Calculated properties

Crystal; Space group; System; Theory; Remark; Result
MgNi2O5; C2221; -; PBEsol+DMFT; -; "largest lasting moment of a d shell in the paramagnet 1.064 μB; largest instantaneous moment of a d shell 1.519 μB"
Ca₃FeN₃; No. 63; (001) surface plane, 5.0 Å film; PBEsol+DMFT; -; "largest lasting moment of a d shell in the paramagnet 2.753 μB; largest instantaneous moment of a d shell 3.028 μB"
MnFe₂Ni; No. 156; -; PBEsol+DMFT; -; "largest lasting moment of a d shell in the paramagnet 3.177 μB; largest instantaneous moment of a d shell 3.441 μB"
Zr₂PdAu; No. 123; -; PBEsol+DMFT; -; "largest lasting moment of a d shell in the paramagnet 0.000 μB; largest instantaneous moment of a d shell 0.763 μB"
HfZrVS₆; No. 149; isolated sheet, 2 layers; PBEsol+DMFT; -; "largest lasting moment of a d shell in the paramagnet 1.083 μB; largest instantaneous moment of a d shell 1.914 μB; mass enhancement of the quasiparticles 2.000"
Mn7CdO12; Im-3; -; PBEsol+DMFT; -; "largest lasting moment of a d shell in the paramagnet 3.947 μB; largest instantaneous moment of a d shell 4.028 μB"
MgNiO₃; No. 148; -; PBEsol+DMFT; -; "largest lasting moment of a d shell in the paramagnet 0.000 μB; largest instantaneous moment of a d shell 1.181 μB"
MoGeSi; No. 129; (100) surface plane, 3.4 Å film; PBEsol+DMFT; -; "largest lasting moment of a d shell in the paramagnet 0.125 μB; largest instantaneous moment of a d shell 1.797 μB"
indium vanadate-V; -; -; PBEsol+DMFT; -; "largest lasting moment of a d shell in the paramagnet 0.063 μB; largest instantaneous moment of a d shell 1.452 μB"
rutile molybdenum dioxide; No. 136; (101) surface plane, 5.2 Å film; PBEsol+DMFT; -; "largest lasting moment of a d shell in the paramagnet 0.080 μB; largest instantaneous moment of a d shell 1.597 μB; mass enhancement of the quasiparticles 1.159"
CaF2-type cobalt disilicide; -; -; PBEsol+DMFT; -; "largest lasting moment of a d shell in the paramagnet 0.060 μB; largest instantaneous moment of a d shell 1.274 μB"
Nb3SiN; Cmcm; (110) surface, 6.3 Å film; PBEsol+DMFT; -; "largest lasting moment of a d shell in the paramagnet 0.143 μB; largest instantaneous moment of a d shell 1.719 μB; mass enhancement of the quasiparticles 1.102"
Ba3FeSb2O6; P-3m1; (10-10) surface, 5.0 Å film; PBEsol+DMFT; not the ground state; "largest lasting moment of a d shell in the paramagnet 4.409 μB; largest instantaneous moment of a d shell 4.471 μB"
TiAu2Cu; P4/mmm; (110) surface, 8.4 Å film; PBEsol+DMFT; -; "largest lasting moment of a d shell in the paramagnet 0.784 μB; largest instantaneous moment of a d shell 1.777 μB; mass enhancement of the quasiparticles 1.633"
Ti₃Ir₃SiGe₂; No. 189; -; PBEsol+DMFT; -; "largest lasting moment of a d shell in the paramagnet 0.173 μB; largest instantaneous moment of a d shell 1.609 μB; mass enhancement of the quasiparticles 1.149"
LuCr4Al8; I4/mmm; neutral Lu-on-Al antisite (12-fold site), 26-atom cell; PBEsol+DMFT; -; "largest lasting moment of a d shell in the paramagnet 0.736 μB; largest instantaneous moment of a d shell 2.145 μB"